RPBE//r2SCAN+rVV10 run on low-cristobalite SiO2(101) carrying 4.9 single (Q³) SiOH groups per 100 Å², reaction O-Zr(MeCp)2(OMe)* + H2O → O-Zr(MeCp)2(OH)* + MeOH (co-reactant's ligand exchange; following O-H* + Zr(MeCp)2Me(OMe) → O-Zr(MeCp)2(OMe)* + CH4; the grafted Zr is bonded to one O of the surface), 1.63 nm² surface cell (remark: not checked against measurements) finished: pre-reaction adsorption energy (negative = energetically favorable) = -0.17 eV, E(separated products) − E(separated reactants) = -0.42 eV, reaction energy at the best site found, after byproduct desorption and relative to the separated reactants = -0.41 eV, ΔE_rxn from separated reactants to products still adsorbed on the surface = -0.42 eV, desorption energy of the gaseous byproduct = 0.00 eV
HSE06-D3(BJ)//r2SCAN+rVV10 run on (0001) surface of α-Al2O3, hydroxylated with 15.3 bridging OH per nm², reaction O-AlH2(NMe3)* + H2O → O-AlH(OH)(NMe3)* + H2 (co-reactant's ligand exchange; following O-H* + AlH3(NMe3) → O-AlH2(NMe3)* + H2; the grafted Al is bonded to one O and one OH of the surface), 1.37 nm² surface cell (remark: not checked against measurements) finished: pre-reaction adsorption energy (negative = energetically favorable) = -0.65 eV, E(separated products) − E(separated reactants) = -1.07 eV, reaction energy at the best site found, after byproduct desorption and relative to the separated reactants = -1.20 eV, ΔE_rxn from separated reactants to products still adsorbed on the surface = -1.19 eV, desorption energy of the gaseous byproduct = 0.13 eV
RPBE//r2SCAN+rVV10 run on slab of Ge(110) whose top-layer atoms are each capped with one H, etch step (*Ge)(*GeH)Ge(OH)2 + H2O(g) → (*Ge)Ge(OH)3 + *GeH2 (H2O breaking the Ge-Ge chain bond; once the site has reacted with 1 H2O), 1.36 nm² supercell (remark: not checked against measurements) finished: energy of adsorption before reaction (negative = favourable) = -0.18 eV, energy change on forming the product from the separated reactants = 1.11 eV
RPBE//r2SCAN+rVV10 run on H-terminated Si(100)-(2×1) with one H per dimer atom, reaction Si-H* + Zr(NMe2)4 → Si-NMe2* + ZrH(NMe2)3 (ligand's swap with surface hydrogen), 1.18 nm² surface cell (remark: not checked against measurements) finished: pre-reaction adsorption energy (negative = energetically favorable) = 0.48 eV, E(separated products) − E(separated reactants) = 0.73 eV, ΔE_rxn from separated reactants to products still adsorbed on the surface = 1.61 eV, desorption energy of the gaseous byproduct = -0.89 eV